Q: What does DFT-PBEsol give for Ag3AsS4 in Pmn21, orthorhombic?
A: The calculated smallest valence-to-conduction band gap at the same k-point is 0.243 eV.

Q: What does DFT-PBEsol give for the Ge_{W} defect in WO3 in P-421m, tetragonal (1-in-8 replacement) (remark: doubtful: the moment doesn't fit the electron count, so bands are partly filled on this k-mesh)?
A: The net magnetic moment of the simulation cell (spin only) is 0.889 Bohr magnetons and the largest atomic spin magnetic moment is 0.087 Bohr magnetons.